Simulation summary

Q: What does rev-vdW-DF2 give for the Si-terminated TiSi(210) slab with SiCl₃I adsorbed (bulk axes b < c < a)?
A: The shortest I–Ti bond length between adsorbate and surface is 2.89 Å, the max. Cl-Si bond length (adsorbate) is 2.05 Å and the intramolecular Si–I bond length of the adsorbed species is 2.52 Å.

Q: What does r2SCAN+rVV10 give for HfI₄ adsorbed on the clean TiN(100) surface (molecularly adsorbed at 0.86 per nm²)?
A: The shortest bond from adsorbate I to surface Ti is 2.98 Å, the shortest bond from adsorbate Hf to surface N is 2.05 Å and the largest change in Hf-I bond length on adsorption is 0.170 Å.

Task: estimate the rev-vdW-DF2 result for the cyclic surface species cyclo[CH(SiI₂)CHCHCHCH] on the mixed silicon/titanium-terminated Ti₅Si₃(0001) face (remark: the surface itself rearranges; the program warned about an electronic state).
Answer: shortest I–Ti bond length between adsorbate and surface 3.00 Å, shortest Si–Ti bond length between adsorbate and surface 2.53 Å, shortest C–Ti bond length between adsorbate and surface 2.33 Å, intramolecular I–Si bond length of the adsorbed species 2.61 Å, intramolecular Si–C bond length of the adsorbed species 2.12 Å and largest C-C bond length inside the adsorbate 1.47 Å

Q: What does rev-vdW-DF2 give for SiHI₃(ads) on Si-terminated TiSi₂(111), C54 phase (remark: some starts fell apart, so it may be short-lived)?
A: The shortest I–Ti bond length between adsorbate and surface is 3.15 Å, the max. I-Si bond length (adsorbate) is 2.52 Å and the intramolecular Si–H bond length of the adsorbed species is 1.49 Å.